Computed values

formula, symmetry, theory, remark, result
Ba2S2Se2Sn, "P21/m, #11", HSE06, -, theoretical minimum direct band gap 2.61 eV; theoretical band gap including spin-orbit coupling 2.57 eV; theoretical Eg^dir (with SOC) 2.57 eV
F6NiRb2Zn, "Fm-3m, #225", r2SCAN+U, -, theoretical minimum direct band gap 4.72 eV
BrCl5Na6, "C2/m, #12", HSE06, -, theoretical minimum direct band gap 6.17 eV; theoretical band gap including spin-orbit coupling 6.08 eV
RaCo2(AsO4)2, R-3, HSE06, -, theoretical minimum direct band gap 4.08 eV; theoretical band gap including spin-orbit coupling 3.67 eV
Ba2S5TeZn, "Cmc21, #36", HSE06, -, theoretical minimum direct band gap 1.31 eV; theoretical band gap including spin-orbit coupling 1.06 eV; theoretical Eg^dir (with SOC) 1.25 eV
tavorite lithium iron hydroxyphosphate, -, HSE06, -, theoretical minimum direct band gap 4.01 eV
RbVOCl4, C2, r2SCAN+rVV10, -, theoretical minimum direct band gap 1.47 eV
CrO6PrTe, "P-31c, #163", HSE06, 4f levels left out, theoretical minimum direct band gap 4.56 eV; theoretical band gap including spin-orbit coupling 4.44 eV
AsCrS4, "C2/m, #12", HSE06, -, theoretical minimum direct band gap 0.63 eV
PbAcPuO6, P-31c, r2SCAN+U, -, theoretical minimum direct band gap 1.68 eV; theoretical band gap including spin-orbit coupling 1.44 eV
C5H5N5O2, "P-1, #2", HSE06, -, theoretical minimum direct band gap 2.44 eV; theoretical band gap including spin-orbit coupling 2.40 eV
GaH2Br5, P1, r2SCAN+rVV10, -, theoretical minimum direct band gap 3.86 eV
As3O8Tl, "P-3, #147", r²SCAN, -, theoretical minimum direct band gap 3.62 eV; theoretical band gap including spin-orbit coupling 2.71 eV
AgF6FeK2, "R-3, #148", HSE06, -, theoretical minimum direct band gap 3.56 eV
C10H6BrN3S, "P-1, #2", HSE06, -, theoretical minimum direct band gap 3.29 eV; theoretical band gap including spin-orbit coupling 3.22 eV
FeV3Sb2(PO4)6, P1, HSE06, -, theoretical minimum direct band gap 2.37 eV; theoretical band gap including spin-orbit coupling 2.36 eV
Cl6KNp, "R-3, #148", HSE06, -, theoretical minimum direct band gap 2.65 eV
K2TaBr6, P21/c, HSE06, -, theoretical minimum direct band gap 1.33 eV
LiAcOI2, P4/nmm, r2SCAN+rVV10, -, theoretical minimum direct band gap 3.74 eV; theoretical band gap including spin-orbit coupling 3.43 eV
Bi2Li4Ra, "R-3m, #166", HSE06, -, theoretical minimum direct band gap 0.95 eV; theoretical band gap including spin-orbit coupling 0.24 eV; theoretical Eg^dir (with SOC) 0.34 eV
CdCo2Br6, C2/m, HSE06, -, theoretical minimum direct band gap 3.75 eV
TlAlI4, P21/c, HSE06, -, theoretical minimum direct band gap 4.35 eV; theoretical band gap including spin-orbit coupling 3.65 eV; theoretical Eg^dir (with SOC) 3.74 eV
MgN2Zr, "I41/amd, #141", GW (G0W0@r2SCAN), -, theoretical minimum direct band gap 1.66 eV; QP weight at the VBM 0.76; quasi-particle pole strength at the conduction band bottom 0.81; theoretical band gap including spin-orbit coupling 1.64 eV; theoretical Eg^dir (with SOC) 1.64 eV
C12H16CoN2O8, "Imm2, #44", r2SCAN+rVV10, -, theoretical minimum direct band gap 1.69 eV